When Si on C's site near the interface of nitrided SiO2 on the polar faces of 4H-SiC (6.4 Å into the 4H-SiC from interface 1, the Si face, (0001), of 4H-SiC against nitrided SiO2, at a site bonded to 4 Si) is calculated with DFT-HSE06 (remark: one site in one model; one charge is only metastable; this method missed its lab check), the position of the +2/+1 charge transition level relative to the valence-band maximum of 4H-SiC is -0.09 eV, the E_CBM − ε(+2/+1) in 4H-SiC is 3.22 eV, the E(+2/+1) − EV, with EV of amorphous SiO2 is 2.39 eV and the (+2/+1) charge transition level below the CBM of amorphous SiO2 is 5.08 eV.